DFT results

With Stillinger-Weber (force field), we obtain for ordered ZnTe$_{0.4}$S$_{0.2}$Se$_{0.4}$ (space group P1) (ordering with P1 symmetry, 39% of pairs unlike) a total energy with respect to the P1 configuration with 67% unlike-atom pairs of 1.555 meV per atom.